Computed values

Compound & Space group & Case & Theory & Remark & Result \\
\hline
MgTlSbBr$_{6}$ & #149 & - & v2-sregTM & - & directionally averaged hole effective mass (harmonic mean) 2.324 mₑ \\
dibarium trisilicate & #4 & -0.75% (001) biaxial strain & PBEsol+D3(BJ) & doubtful & directionally averaged hole effective mass (harmonic mean) 4.610 mₑ \\
C$_{6}$H$_{6}$BFO$_{2}$ & #14 & - & r²SCAN+D3(BJ) & doubtful: two programs disagree under rVV10 & directionally averaged hole effective mass (harmonic mean) 3.699 mₑ \\
Na2ZnGeTe4 & I-4 & on the lattice of Na2ZnSnTe4 & DFT-r2SCAN & - & directionally averaged hole effective mass (harmonic mean) 0.441 mₑ \\
C$_{5}$N$_{4}$ & #161 & - & r²SCAN+D3(BJ) & doubtful & directionally averaged hole effective mass (harmonic mean) 2.914 mₑ \\
C$_{12}$H$_{10}$P$_{2}$Te$_{2}$ & #1 & at 4 GPa & r²SCAN+D3(BJ) & - & directionally averaged hole effective mass (harmonic mean) 0.784 mₑ \\
Lu$_{2}$YAlO$_{6}$ & #148 & on the lattice of La2YAlO6 & DFT-PBEsol & - & directionally averaged hole effective mass (harmonic mean) 1.467 mₑ \\
LiNbO3-type zinc metagermanate & - & - & DFT-r2SCAN & - & directionally averaged hole effective mass (harmonic mean) 2.461 mₑ \\
PuAg$_{2}$Cl$_{6}$ & #12 & - & DFT-HSE06 & - & directionally averaged hole effective mass (harmonic mean) 1.935 mₑ; largest single-site spin moment (m$_{max}$) 3.943 μB \\
CuC2N3 & Cmcm & +3.6% shear strain between [001] and [100] & HSE06+D3(BJ) & doubtful & directionally averaged hole effective mass (harmonic mean) 1.051 mₑ \\
Na$_{2}$Cs$_{4}$SbP & #187 & - & DFT-HSE06 & doubtful & directionally averaged hole effective mass (harmonic mean) 0.868 mₑ \\
CdRb$_{2}$Si & #63 & - & DFT-r2SCAN & - & directionally averaged hole effective mass (harmonic mean) 1.150 mₑ \\
SnAsS$_{3}$ & #148 & using the SnPS$_{3}$ cell parameters & r²SCAN+rVV10 & - & directionally averaged hole effective mass (harmonic mean) 0.701 mₑ \\
CsBe4As3 & P4/mmm & -1.5% uniaxial strain along [001] & PBEsol+D3 & - & directionally averaged hole effective mass (harmonic mean) 0.235 mₑ; strain-induced change in total energy 0.907 meV atom⁻¹; applied uniaxial stress (σ > 0 for tension) -1.052 GPa \\
GaAuNa$_{2}$F$_{6}$ & #12 & using the Ag$_{2}$AuGaF$_{6}$ cell parameters & DFT (LDA) & doubtful & directionally averaged hole effective mass (harmonic mean) 4.000 mₑ \\
C$_{4}$H$_{12}$Br$_{4}$FeAs & #216 & at 3 GPa & r²SCAN+D3(BJ) & - & directionally averaged hole effective mass (harmonic mean) 0.817 mₑ; largest single-site spin moment (m$_{max}$) 3.816 μB \\
TiCdK$_{2}$O$_{4}$ & #82 & +1.12% shear, axes [001] and [110] & DFT-r2SCAN & doubtful & directionally averaged hole effective mass (harmonic mean) 6.223 mₑ \\
Pb$_{3}$Sn$_{2}$Se$_{2}$Te$_{3}$ & #166 & - & DFT-r2SCAN & - & directionally averaged hole effective mass (harmonic mean) 0.116 mₑ \\
CdLiAgSiS$_{4}$ & #82 & - & DFT-r2SCAN & - & directionally averaged hole effective mass (harmonic mean) 1.150 mₑ \\
Al$_{8}$AsP$_{3}$Sb$_{4}$ & #5 & - & SOGGA11 & - & directionally averaged hole effective mass (harmonic mean) 0.297 mₑ \\
ordered Sc$_{0.25}$Al$_{0.75}$N & #160 & -2.25% (11$\bar{2}$0) biaxial strain & DFT-r2SCAN & - & directionally averaged hole effective mass (harmonic mean) 1.083 mₑ; strain-induced change in total energy 14.83 meV atom⁻¹; mean in-plane stress (negative in compression) -9.089 GPa \\
AlCd$_{2}$AgSe$_{4}$ & #121 & - & DFT-PBEsol & - & directionally averaged hole effective mass (harmonic mean) 0.282 mₑ; isotropic shear modulus μ (Hill approximation) 16.72 GPa; aggregate Young's modulus Y (VRH) 45.66 GPa; second-order elastic constant C$_{11}$ 71.54 GPa; second-order elastic constant C$_{12}$ 50.16 GPa \\
barium titanium oxide & #156 & - & DFT-r2SCAN & - & directionally averaged hole effective mass (harmonic mean) 3.435 mₑ \\
YSeF & C2/m & - & vdW-DF-cx & - & directionally averaged hole effective mass (harmonic mean) 0.816 mₑ \\